Calculated properties

crystal & case & theory & remark & reactive adsorption energy from the gas (negative if exothermic) [eV] \\
\hline
EtSH adsorbed on hydroxylated tetragonal SrTiO3(001), SrO-ended, with 3.3 OH that bridge two Sr and 3.3 lattice OH per nm² & coverage 0.83 per nm², reacted: split into C2H5S (on Sr) and H (on O), 1 S-H bond opened & r2SCAN+rVV10 & not checked against measurements; the real surface's reconstruction is left out; the surface is metastable, as it has a lower form; other products may be lower & -1.28 \\